{"compound": "SbAs3N4", "system": "ultrathin sheet", "method": "SCAN", "remark": "doubtful", "ionization energy [eV]": 4.99}
{"compound": "trigonal PbAs2O6(11-20) surface", "space_group": "P-31m, No. 162", "system": "10.0 Å film", "method": "hybrid DFT (HSE06)", "theoretical band gap [eV]": 4.23}
{"compound": "monoclinic TiPtPd2Si4", "space_group": "Pm, No. 6", "method": "DFT (PBE)", "density of states within about 0.4 eV of the Fermi level [states/eV per atom]": 0.352}
{"compound": "GaNbS2Se2", "space_group": "Pm", "system": "sheet, 1 layer", "method": "r2SCAN+rVV10", "remark": "doubtful", "ionization energy [eV]": 5.66}